Calculated properties

crystal & space group & functional & result \\
\hline
Ba3In2Al2 & C2/m & r2SCAN & C46 1.2 GPa \\
MgAg4Ga3 & C2/m & r2SCAN & C46 -6.0 GPa \\
Sr5Mn2N6 & C2/c & r2SCAN & C44 38.8 GPa; C55 47.0 GPa; C66 38.7 GPa; C15 -1.8 GPa; C25 -3.9 GPa; C35 -18.0 GPa \\
CaMgTe₂O₆ & C2/c & r2SCAN & C46 -5.1 GPa \\
magnesium vanadium oxide (MgVO₃) & Cmcm & r2SCAN+U & C11 233 GPa; C12 79.3 GPa; C13 35.9 GPa; C22 194 GPa; C23 85.8 GPa; C33 248 GPa \\
CoSiF₆·6H₂O & P1̄ & r2SCAN+U+rVV10 & C24 0.9 GPa; C25 0.8 GPa; C26 2.3 GPa; C34 2.7 GPa; C35 3.4 GPa; C36 0.1 GPa \\
SnTe2 & P21/m & r2SCAN+rVV10 & C46 10.7 GPa \\
C₁₂H₁₂CoN₁₀O₁₀S₂ & P1̄ & r2SCAN+rVV10 & C44 11.7 GPa; C55 9.3 GPa; C66 10.1 GPa; C14 1.7 GPa; C15 -2.9 GPa; C16 -0.3 GPa \\